{"compound": "Ba2ZnAsBi", "space_group": "P21/m", "system": "(010) biaxial strain, ε = -1%", "method": "PET-MAD-S 1.6 (machine-learned potential)", "elastic strain energy [meV atom⁻¹]": 1.235, "mean in-plane normal stress in the tension-positive convention [GPa]": -0.546}
{"compound": "stannite copper cadmium tin selenide", "system": "-1% uniaxial deformation along [100]", "method": "BEEF-vdW", "elastic strain energy [meV atom⁻¹]": 0.253, "σ_uniaxial (tensile > 0) [GPa]": -0.299}
{"compound": "Ge6Se5Te", "space_group": "C2/m", "system": "-1.5% uniaxial deformation along [100]", "method": "r2SCAN", "elastic strain energy [meV atom⁻¹]": 1.243, "σ_uniaxial (tensile > 0) [GPa]": -1.030}
{"compound": "Ca2Pd3AgGa4", "space_group": "P-4m2", "system": "(001) biaxial strain, ε = -1%", "method": "PET-OMAD-S (machine-learned potential)", "elastic strain energy [meV atom⁻¹]": 0.459, "mean in-plane normal stress in the tension-positive convention [GPa]": -0.401}
{"compound": "RuSn2", "space_group": "I4/mcm", "system": "-2.4% uniaxial strain along [100]", "method": "PET-OMat-S (machine-learned potential)", "elastic strain energy [meV atom⁻¹]": 5.312, "σ_uniaxial (tensile > 0) [GPa]": -3.568}
{"compound": "Ga2SeS", "space_group": "Cm", "system": "-3% uniaxial strain along [100]", "method": "rev-vdW-DF2", "remark": "doubtful: it relaxed to a cell whose proportions differ from the given one's by over 8%", "elastic strain energy [meV atom⁻¹]": 3.765, "σ_uniaxial (tensile > 0) [GPa]": -1.720}
{"compound": "Pr2Fe2O3Se2", "space_group": "I4/mmm", "system": "(001) biaxial strain, ε = +1.5%", "method": "PET-OMat-S (machine-learned potential)", "elastic strain energy [meV atom⁻¹]": 4.775, "mean in-plane normal stress in the tension-positive convention [GPa]": 2.860}
{"compound": "CsIO3", "space_group": "R3m", "system": "-2.4% biaxial strain in the (0001) plane, other dimensions held", "method": "PBEsol", "elastic strain energy [meV atom⁻¹]": 5.622, "mean in-plane normal stress in the tension-positive convention [GPa]": -1.863}
{"compound": "TiGeO4", "space_group": "I-4", "system": "+0.75% biaxial strain in the (001) plane", "method": "rigid-ion Morse (force field)", "remark": "doubtful", "elastic strain energy [meV atom⁻¹]": 0.574, "mean in-plane normal stress in the tension-positive convention [GPa]": 0.544}
{"compound": "Ag5Pd3Al", "space_group": "Imm2", "system": "+2.4% (010) biaxial strain, out-of-plane dimension fixed", "method": "EAM (force field)", "elastic strain energy [meV atom⁻¹]": 14.50, "mean in-plane normal stress in the tension-positive convention [GPa]": 5.456}
{"compound": "L11 PtCu", "space_group": "R-3m", "system": "(10-10) biaxial strain, ε = -1.6%", "method": "EAM (force field)", "elastic strain energy [meV atom⁻¹]": 4.665, "mean in-plane normal stress in the tension-positive convention [GPa]": -3.709}
{"compound": "TaW7", "space_group": "C2/m", "system": "+1.6% uniaxial strain along [100], other dimensions held", "method": "GFN1-xTB (tight binding)", "elastic strain energy [meV atom⁻¹]": 7.434, "σ_uniaxial (tensile > 0) [GPa]": 8.483}
{"compound": "Rh4CuAl3", "space_group": "R-3m", "system": "+1% uniaxial strain along [1-100]", "method": "PET-MAD-S 1.6 (machine-learned potential)", "elastic strain energy [meV atom⁻¹]": 1.104, "σ_uniaxial (tensile > 0) [GPa]": 2.611}
{"compound": "Cu2CdIn2Se5", "space_group": "Cm", "system": "(001) biaxial strain, ε = +0.8%", "method": "r2SCAN", "elastic strain energy [meV atom⁻¹]": 0.667, "mean in-plane normal stress in the tension-positive convention [GPa]": 0.520}
{"compound": "Hf4ZrN4", "space_group": "I4/m", "system": "(001) biaxial strain, ε = -1%", "method": "HSE06", "elastic strain energy [meV atom⁻¹]": 3.628, "mean in-plane normal stress in the tension-positive convention [GPa]": -4.154}
{"compound": "SrAg2GeS2Se2", "space_group": "P1", "system": "(010) biaxial strain, ε = -1%", "method": "r2SCAN", "elastic strain energy [meV atom⁻¹]": 0.924, "mean in-plane normal stress in the tension-positive convention [GPa]": -0.584}
{"compound": "B8 aluminum arsenide", "system": "+2% uniaxial deformation along [0001]", "method": "HSEsol+SOC", "remark": "doubtful", "elastic strain energy [meV atom⁻¹]": 2.783}
{"compound": "CaAuGa6", "space_group": "P4/mmm", "system": "-1.5% biaxial strain in the (001) plane", "method": "r2SCAN", "elastic strain energy [meV atom⁻¹]": 0.245, "mean in-plane normal stress in the tension-positive convention [GPa]": 0.011}
{"compound": "Sr6Pt2Au", "space_group": "P-31m", "system": "(0001) biaxial strain, ε = +2.4%", "method": "PBEsol", "elastic strain energy [meV atom⁻¹]": 5.960, "mean in-plane normal stress in the tension-positive convention [GPa]": 1.011}
{"compound": "Hf2Ge", "space_group": "I4/mcm", "system": "-3% uniaxial strain along [110]", "method": "MACE-MPA-0 (machine-learned potential)", "elastic strain energy [meV atom⁻¹]": 11.63, "σ_uniaxial (tensile > 0) [GPa]": -6.352}
{"compound": "27H-silicon carbide", "system": "uniaxial ε_[11-20] = +1%, ε_⊥ = 0", "method": "MACE-MPA-0 (machine-learned potential)", "elastic strain energy [meV atom⁻¹]": 1.476, "σ_uniaxial (tensile > 0) [GPa]": 4.459}
{"compound": "PdPt2NiGe2", "space_group": "P3m1", "system": "+1.5% uniaxial strain along [1-100]", "method": "MACE-MPA-0 (machine-learned potential)", "elastic strain energy [meV atom⁻¹]": 1.018, "σ_uniaxial (tensile > 0) [GPa]": 1.404}
{"compound": "NaBaLaBr6", "space_group": "P3", "system": "+1% (0001) biaxial strain, out-of-plane dimension fixed", "method": "PBEsol", "elastic strain energy [meV atom⁻¹]": 1.127, "mean in-plane normal stress in the tension-positive convention [GPa]": 0.634}
{"compound": "In4AlP4Sb", "space_group": "Imm2", "system": "+3% (001) biaxial strain, out-of-plane dimension fixed", "method": "PET-MAD-S 1.6 (machine-learned potential)", "elastic strain energy [meV atom⁻¹]": 19.29, "mean in-plane normal stress in the tension-positive convention [GPa]": 3.723}
{"compound": "BaSbAs", "space_group": "P21/m", "system": "-1% uniaxial deformation along [001]", "method": "MACE-MPA-0 (machine-learned potential)", "elastic strain energy [meV atom⁻¹]": 0.480, "σ_uniaxial (tensile > 0) [GPa]": -0.443}
{"compound": "Sn3Pb3C4Ge2", "space_group": "Pmm2", "system": "-2% uniaxial deformation along [100]", "method": "PET-MAD-S 1.6 (machine-learned potential)", "elastic strain energy [meV atom⁻¹]": 2.668, "σ_uniaxial (tensile > 0) [GPa]": -1.988}
{"compound": "NaSr2Fe2N3", "space_group": "C2/c", "system": "-3% uniaxial deformation along [100]", "method": "PET-OMat-S (machine-learned potential)", "elastic strain energy [meV atom⁻¹]": 2.455, "σ_uniaxial (tensile > 0) [GPa]": -1.592}
{"compound": "CsNaBi2Ti4O12", "space_group": "Amm2", "system": "-1.5% (001) biaxial strain, out-of-plane dimension fixed", "method": "PBEsol", "elastic strain energy [meV atom⁻¹]": 5.082, "mean in-plane normal stress in the tension-positive convention [GPa]": -3.675}
{"compound": "hexagonal WSi2", "space_group": "P6222", "system": "-0.8% uniaxial strain along [1-100]", "method": "PET-MAD-S 1.6 (machine-learned potential)", "elastic strain energy [meV atom⁻¹]": 1.018, "σ_uniaxial (tensile > 0) [GPa]": -3.166}
{"compound": "laitakarite (Bi4Se3)", "space_group": "R-3m", "system": "-1.2% uniaxial strain along [0001]", "method": "GFN1-xTB (tight binding)", "elastic strain energy [meV atom⁻¹]": 0.438, "σ_uniaxial (tensile > 0) [GPa]": -0.426}
{"compound": "MnFe2Pt2Pd5", "space_group": "P4mm", "system": "(001) biaxial strain, ε = -1.6%", "method": "SevenNet-0 (machine-learned potential)", "elastic strain energy [meV atom⁻¹]": 2.445, "mean in-plane normal stress in the tension-positive convention [GPa]": -1.866}
{"compound": "InGa3P2Sb2", "space_group": "Cmm2", "system": "+3% uniaxial deformation along [100]", "method": "N12", "elastic strain energy [meV atom⁻¹]": 5.666, "σ_uniaxial (tensile > 0) [GPa]": 2.526}